First-principles data

compound & symmetry & method & result \\
\hline
C8H9Cl2NO4 & P-1 & r2SCAN+rVV10 & average atomic basin volume of carbon from Bader analysis 7.9 Å³; average atomic basin volume of hydrogen from Bader analysis 4.8 Å³; average atomic basin volume of oxygen from Bader analysis 16.3 Å³; average atomic basin volume of nitrogen from Bader analysis 12.7 Å³; average atomic basin volume of chlorine from Bader analysis 28.5 Å³ \\
HfIr$_3$Al$_2$ & P4/mmm, tetragonal & DFT (r2SCAN) & average atomic basin volume of hafnium from Bader analysis 12.1 Å³; average atomic basin volume of iridium from Bader analysis 22.4 Å³; average atomic basin volume of aluminum from Bader analysis 4.3 Å³ \\
Sc$_2$CuSb & Amm2, orthorhombic & DFT (r2SCAN) & average atomic basin volume of scandium from Bader analysis 12.8 Å³; average atomic basin volume of copper from Bader analysis 24.6 Å³; average atomic basin volume of antimony from Bader analysis 33.0 Å³ \\
Hf2Nb4C3S3 & C2/c & DFT (r2SCAN) & average atomic basin volume of hafnium from Bader analysis 11.7 Å³; average atomic basin volume of niobium from Bader analysis 12.6 Å³; average atomic basin volume of carbon from Bader analysis 12.4 Å³; average atomic basin volume of sulfur from Bader analysis 19.7 Å³ \\
Ca$_3$Ir$_2$Zn$_3$ & Pnma, orthorhombic & DFT (r2SCAN) & average atomic basin volume of calcium from Bader analysis 14.7 Å³; average atomic basin volume of iridium from Bader analysis 31.2 Å³; average atomic basin volume of zinc from Bader analysis 21.1 Å³ \\
PtRu$_2$O$_6$ & P-3m1, trigonal & DFT (r2SCAN) & average atomic basin volume of platinum from Bader analysis 12.8 Å³; average atomic basin volume of ruthenium from Bader analysis 10.4 Å³; average atomic basin volume of oxygen from Bader analysis 11.0 Å³ \\
Cu$_3$Ag & P2$_1$/m, monoclinic & DFT (r2SCAN) & average atomic basin volume of copper from Bader analysis 12.0 Å³; average atomic basin volume of silver from Bader analysis 15.9 Å³ \\
Hf$_5$MoRu$_4$ & P4/mmm, tetragonal & DFT (r2SCAN) & average atomic basin volume of hafnium from Bader analysis 13.2 Å³; average atomic basin volume of molybdenum from Bader analysis 20.9 Å³; average atomic basin volume of ruthenium from Bader analysis 21.1 Å³ \\
Cu$_3$Si & Imm2, orthorhombic & DFT (r2SCAN) & average atomic basin volume of copper from Bader analysis 11.2 Å³; average atomic basin volume of silicon from Bader analysis 13.1 Å³ \\
Zr$_2$Ru$_5$SnSi$_2$ & P4/mbm, tetragonal & DFT (r2SCAN) & average atomic basin volume of zirconium from Bader analysis 13.4 Å³; average atomic basin volume of ruthenium from Bader analysis 18.6 Å³; average atomic basin volume of tin from Bader analysis 16.5 Å³; average atomic basin volume of silicon from Bader analysis 9.8 Å³ \\
Li$_{15}$Nb$_{16}$O$_{48}$ & R3, rhombohedral & DFT (r2SCAN) & average atomic basin volume of lithium from Bader analysis 3.1 Å³; average atomic basin volume of niobium from Bader analysis 9.1 Å³; average atomic basin volume of oxygen from Bader analysis 13.7 Å³ \\
CaYPuO$_6$ & P-31c, trigonal & r2SCAN+U & average atomic basin volume of calcium from Bader analysis 12.8 Å³; average atomic basin volume of yttrium from Bader analysis 12.9 Å³; average atomic basin volume of plutonium from Bader analysis 13.1 Å³; average atomic basin volume of oxygen from Bader analysis 15.7 Å³ \\